Calculated properties

According to r²SCAN+U, RaCuAsO4F in P2_12_12_1 has a crystal density of 6.44 g cm⁻³ and a decomposition energy ΔE_d (compound minus competing phases) of -22 meV per atom.
According to r²SCAN+rVV10, ScBiSe3 in P2_1/m has a crystal density of 5.95 g cm⁻³, a decomposition energy ΔE_d (compound minus competing phases) of 35 meV per atom and an E_coh per atom of 4.15 eV atom⁻¹.